First-principles data

HSE06 ΔSCF on r2SCAN+rVV10 geometries predicts that a V atom (in C3H8O2V; bonded to 2 O and H, and to O of the surface) of the adsorbed product of the step O-VO(OiPr)2* → O-VHO(OiPr)* + Me2C=O (earlier: VO(OiPr)3 binds at O-H and loses OiPr as iPrOH) on α-cristobalite SiO₂(101) surface with 4.9 single silanol groups per nm² (0.61 nm⁻² coverage) (remark: its lab check passed, but had no case like this; its calibration, in a metal, may not carry over; the product may have lower forms; less sure, as electrons probably drifted into a level that the hole pulls down; less sure for a transition metal in a compound) has a BE(V 2p3/2) relative to E_vac of the surface prior to adsorption (single-line experimental calibration) of 522.73 eV.